First-principles data

Ba<sub>2</sub>Zn<sub>15</sub>Ga<sub>2</sub> (R-3m) by r2SCAN => avg. Bader charge (Ba) 1.10 e, avg. Bader charge (Zn) -0.12 e, avg. Bader charge (Ga) -0.21 e
Rb2SrNpO4 (P2/m) by r²SCAN+U => 4p orbital population per Rb atom (occupied states) 5.9, band center ε_4p − E<sub>VBM</sub> of occupied Rb states -11.75 eV, 6d orbital population per Np atom (occupied states) 1.5, band center ε_6d − E<sub>VBM</sub> of occupied Np states -3.40 eV, 5f orbital population per Np atom (occupied states) 3.8, band center ε_5f − E<sub>VBM</sub> of occupied Np states -1.00 eV
AgPtF<sub>4</sub> (I4/mcm) by r2SCAN => electron effective mass m* 4.90 m_e
Cr2Co21B6 (Fm-3m) by r2SCAN => principal component of the electric field gradient at the chromium site 0.00 ×10²¹ V/m², principal component of the electric field gradient at the boron site 0.40 ×10²¹ V/m², asymmetry parameter of the electric field gradient at B 0.00, absolute value of eQV_zz/h at the boron nucleus 0.397 MHz, frequency of the uppermost B NQR line 0.199 MHz
PaOCl (C2/m) by r²SCAN+rVV10 => net spin moment 0.00 Bohr magnetons per atom
Sr<sub>3</sub>MgPtO<sub>6</sub> (R-3c) by r2SCAN => incompressibility 119 GPa
SrAg<sub>2</sub>ScF<sub>8</sub> (P-1) by r²SCAN shifted to the HSE06 gap => computed absorption onset energy minus bandgap 0.06 eV, E<sub>onset</sub> (direct absorption, α = 10/μm) 0.70 eV, direct contribution to the absorption coefficient at 589 nm 0.47 per μm, η<sub>max</sub> of an ideal 0.5 μm thick solar cell (direct transitions only) 15.4 %
La<sub>2</sub>Pd<sub>4</sub>GaAl<sub>3</sub> (P-4m2) by r2SCAN => mean Bader atomic volume of lanthanum 22.1 Å³, mean Bader atomic volume of palladium 26.6 Å³, mean Bader atomic volume of gallium 16.8 Å³, mean Bader atomic volume of aluminum 9.9 Å³
TiFe<sub>3</sub>C (Pm-3m) by r2SCAN => nearest-neighbour Fe–C distance 1.91 Å, nearest-neighbour Ti–Fe distance 2.71 Å
MnTi3S6 (P-31c) by r2SCAN => incompressibility 57 GPa
Sr3NbO6 (P21/c) by r2SCAN => mean Bader atomic volume of strontium 16.8 Å³, mean Bader atomic volume of niobium 8.9 Å³, mean Bader atomic volume of oxygen 15.5 Å³
Ra<sub>2</sub>CeNbO<sub>6</sub> (C2/m) by r²SCAN+U => 2p orbital population per O atom (occupied states) 4.9, band center ε_2p − E<sub>VBM</sub> of occupied O states -4.45 eV